Simulation summary

compound, symmetry, case, method, result
CuHgInTe₃, P222₁, temperature: 300, Boltzmann equation in r2SCAN, "mean width of the phonons, as a share of their frequency, in r2SCAN at 300 K 3.8 %; share of the lattice thermal conductivity that is tunnelling between modes at 300 K by the Boltzmann equation in r2SCAN 13.12 %"
Mn₆O₁₂W, R-3, temperature: 300, Boltzmann equation in r2SCAN, "mean width of the phonons, as a share of their frequency, in r2SCAN at 300 K 8.3 %"
scandium(III) sulfide, P6₃/m, temperature: 300, Boltzmann equation in r2SCAN, "mean width of the phonons, as a share of their frequency, in r2SCAN at 300 K 1.6 %; share of the lattice thermal conductivity that is tunnelling between modes at 300 K by the Boltzmann equation in r2SCAN 11.18 %"
KAl11O17, P63/mmc, temperature: 300, Boltzmann equation in r2SCAN, "mean width of the phonons, as a share of their frequency, in r2SCAN at 300 K 1.1 %; share of the lattice thermal conductivity that is tunnelling between modes at 300 K by the Boltzmann equation in r2SCAN 12.80 %"
Sr3Nb4O8Te, P21/m, temperature: 300, Boltzmann equation in r2SCAN, "mean width of the phonons, as a share of their frequency, in r2SCAN at 300 K 0.9 %; share of the lattice thermal conductivity that is tunnelling between modes at 300 K by the Boltzmann equation in r2SCAN 3.50 %"
IrSi₃Tc, Pbcn, temperature: 300, Boltzmann equation in r2SCAN, "mean width of the phonons, as a share of their frequency, in r2SCAN at 300 K 1.7 %; share of the lattice thermal conductivity that is tunnelling between modes at 300 K by the Boltzmann equation in r2SCAN 10.00 %"
B₆CuSe₂, C2/c, temperature: 300, Boltzmann equation in r2SCAN, "mean width of the phonons, as a share of their frequency, in r2SCAN at 300 K 4.1 %; share of the lattice thermal conductivity that is tunnelling between modes at 300 K by the Boltzmann equation in r2SCAN 12.64 %"
Cd4Mn8Se3S9, P-4m2, temperature: 300, Boltzmann equation in r2SCAN, "mean width of the phonons, as a share of their frequency, in r2SCAN at 300 K 2.1 %; share of the lattice thermal conductivity that is tunnelling between modes at 300 K by the Boltzmann equation in r2SCAN 5.05 %"
Ge17Se3, Pmma, temperature: 300, Boltzmann equation in r2SCAN, "mean width of the phonons, as a share of their frequency, in r2SCAN at 300 K 0.6 %; share of the lattice thermal conductivity that is tunnelling between modes at 300 K by the Boltzmann equation in r2SCAN 4.44 %"
EuMgO₈Si₂Sr₂, P2₁/c, temperature: 300, Boltzmann equation in r2SCAN, "mean width of the phonons, as a share of their frequency, in r2SCAN at 300 K 3.8 %; share of the lattice thermal conductivity that is tunnelling between modes at 300 K by the Boltzmann equation in r2SCAN 44.71 %"
Ba₇O₁₂Ru₂, P2₁2₁2, temperature: 300, Boltzmann equation in r2SCAN, "mean width of the phonons, as a share of their frequency, in r2SCAN at 300 K 2.8 %; share of the lattice thermal conductivity that is tunnelling between modes in r2SCAN at 300 K 25 %"
N₈Si₂Sr₃Ta₂, Pca2₁, temperature: 300, Boltzmann equation in r2SCAN, "mean width of the phonons, as a share of their frequency, in r2SCAN at 300 K 3.2 %; share of the lattice thermal conductivity that is tunnelling between modes at 300 K by the Boltzmann equation in r2SCAN 42.38 %"
In₂O₁₂P₂STl₂, P2₁2₁2₁, temperature: 300, Boltzmann equation in r2SCAN, "mean width of the phonons, as a share of their frequency, in r2SCAN at 300 K 24.5 %"
gadolinium metaborate, C2/c, temperature: 300, Boltzmann equation in r2SCAN, "mean width of the phonons, as a share of their frequency, in r2SCAN at 300 K 2.4 %; share of the lattice thermal conductivity that is tunnelling between modes at 300 K by the Boltzmann equation in r2SCAN 12.02 %"
MnNSbTh, P4/nmm, temperature: 300, Boltzmann equation in r2SCAN, "mean width of the phonons, as a share of their frequency, in r2SCAN at 300 K 0.9 %; share of the lattice thermal conductivity that is tunnelling between modes at 300 K by the Boltzmann equation in r2SCAN 0.98 %"
AlInO₆Si₂, I4₁/a, temperature: 300, Boltzmann equation in r2SCAN, "mean width of the phonons, as a share of their frequency, in r2SCAN at 300 K 12.4 %"